Simulation summary

Q: What does PET-OMat-S (machine-learned potential) give for CrPt4PdP in P4/mmm?
A: The B0 is 185 GPa.